Calculated properties

crystal & case & theory & remark & result \\
\hline
an O vacancy in amorphous In-Ga-Zn oxide (In:Ga:Zn = 1:3:2) & 168-atom sample no. 4, Fermi level at the conduction band minimum, against ½O2 & HSE & a learned potential made the glass; not checked against measurements; corrected for the glass's own relaxation & formation energy at the most stable site in charge state +2 2.54 eV; formation energy at the most stable site in charge state 0 2.27 eV \\
pristine Pt(111) & HfI4 adsorbed, 1.07 nm² cell & rev-vdW-DF2//r2SCAN+rVV10 & this method missed its lab check on desorption; its electronic state is in doubt & energy change on adsorption of the intact molecule (negative if bound) -3.73 eV \\
decomposition of chemisorbed or physisorbed CHNH$_2$ to surface-bound CHNH and H on Si/Ti-terminated Ti$_5$Si$_3$(0001) & - & harmonic transition-state theory on rev-vdW-DF2 & this method missed its lab check on barriers; the program warned about an electronic state & log10 k$_f$(200 °C) in s⁻¹ 2.2; log10 k$_f$(300 °C) in s⁻¹ 4.1; log10 k$_f$(400 °C) in s⁻¹ 5.4; lg(k$_{rev}$/s⁻¹) at 300 °C, site-normalised, unit coverages -12.0 \\
Si nitride Si-N scission by H$_3$PO$_4$ (SiH(OH)$_2$-NHSiH$_3$ cluster, aqueous phase) & 3 further explicit waters, etchant at 1 mol/L, an alternative to the lowest path found, associative path & PBE0-D3(BJ)/SMD//B3LYP-D4 & this method missed its lab check; ωB97M-V's Si-N barriers are far below those from measured etch rates & activation free energy at 25 °C (largest rise from the reactants or any earlier minimum) 45.0 kJ mol⁻¹ \\